Simulation summary

[vdW-DF] PbGeO3 in Pm-3m: ν_VRH = 0.212, longitudinal sound velocity v_l (polycrystalline) = 5.270 km/s, S-wave velocity of the polycrystalline material = 3.186 km/s, elastic Debye temperature θ_D = 449.8 K
[GGA-PBEsol] Ba2YSnO6 (barium yttrium tin oxide) in Fm-3m: ν_VRH = 0.292
[HSE] ScWCr4 in F-43m: ν_VRH = 0.351
[GGA-PBEsol] PtBiS (platinum bismuth sulfide) in P2_13: ν_VRH = 0.351, longitudinal sound velocity v_l (polycrystalline) = 3.732 km/s, S-wave velocity of the polycrystalline material = 1.786 km/s, elastic Debye temperature θ_D = 217.7 K
[HISS] Ta-Nb-W compound TaNbW2 in F-43m: ν_VRH = 0.396
[EAM (force field)] Cr3Si-type Ta3Pt: ν_VRH = 0.368, longitudinal sound velocity v_l (polycrystalline) = 3.808 km/s, S-wave velocity of the polycrystalline material = 1.739 km/s, elastic Debye temperature θ_D = 222.2 K
[GGA-PBEsol] BaGa2O4 (barium gallium oxide) in Fd-3m: ν_VRH = 0.431, ω_max(Γ) of the simulation cell = 688.8 1/cm
[GGA-PBEsol] Fe-Co-Al compound Fe7Co2Al3 in Immm: ν_VRH = 0.337, longitudinal sound velocity v_l (polycrystalline) = 6.349 km/s, S-wave velocity of the polycrystalline material = 3.146 km/s, elastic Debye temperature θ_D = 469.0 K